LaPdSn (Pnma)
functional: r2SCAN+SOC
N(E) within ~0.4 eV of EF: 0.661 states/eV per atom

cubic Zr₄Co₇Ge₆ (#229)
functional: HISS
N(E) within ~0.4 eV of EF: 0.456 states/eV per atom

orthorhombic Zr₅Si₂As (#69), substitutional Nb on the Zr site (4-fold site), site fraction 1/20
functional: DFT-PBEsol
N(E) within ~0.4 eV of EF: 0.763 states/eV per atom

tetragonal CaMgAg₅ (#119)
functional: BEEF-vdW
N(E) within ~0.4 eV of EF: 0.376 states/eV per atom

triclinic Ta₂WCN₂ (#1), neutral Ta vacancy (6-fold site), 36-atom simulation cell
functional: DFT (LDA)
N(E) within ~0.4 eV of EF: 0.210 states/eV per atom

tetragonal Hf₅CN₄ (#139), neutral Hf vacancy (next to 1 C and 5 N), 50-atom simulation cell
functional: BEEF-vdW
N(E) within ~0.4 eV of EF: 0.244 states/eV per atom

monoclinic Y₁₅LuAs₂P₆Te₈ (#8)
functional: optB88-vdW
N(E) within ~0.4 eV of EF: 0.370 states/eV per atom

Mn5Si3-type Zr₅Si₃ (#193)
functional: r2SCAN+rVV10+SOC
N(E) within ~0.4 eV of EF: 0.483 states/eV per atom

tetragonal La₄Ni₄Fe₃RuAl₈ (#121)
functional: DFT-PBEsol
N(E) within ~0.4 eV of EF: 0.910 states/eV per atom
spin polarisation of the electronic states near the Fermi level: -24.80 %
maximum spin magnetic moment on a single atom: 1.189 μ_B

CsCl-type RhIn
functional: MS2
N(E) within ~0.4 eV of EF: 0.503 states/eV per atom

B2 VRu (#221), substitutional Nb on the vanadium site, site fraction 1/16
functional: r2SCAN+SOC
N(E) within ~0.4 eV of EF: 1.425 states/eV per atom

ZrSnSSe3 (P1)
functional: r2SCAN+D3(BJ)
N(E) within ~0.4 eV of EF: 0.236 states/eV per atom

tetragonal TiTaV₂Ge₂ (#99)
functional: DFT-r2SCAN
N(E) within ~0.4 eV of EF: 0.473 states/eV per atom

PuPt2 (Fd-3m), neutral Pt vacancy, 24-atom cell
functional: DFT-PBEsol
N(E) within ~0.4 eV of EF: 2.284 states/eV per atom
spin polarisation of the electronic states near the Fermi level: 78.93 %
net spin magnetization integrated over the cell: 41.62 μ_B
maximum spin magnetic moment on a single atom: 4.993 μ_B

tetragonal Ir₄Zn₃Si (#139)
functional: DFT-HSE06
N(E) within ~0.4 eV of EF: 0.203 states/eV per atom

tetragonal HfNi₂Si₂ (#139), substitutional Ge on the Ni site, site fraction 1/10
functional: r2SCAN+rVV10
N(E) within ~0.4 eV of EF: 0.380 states/eV per atom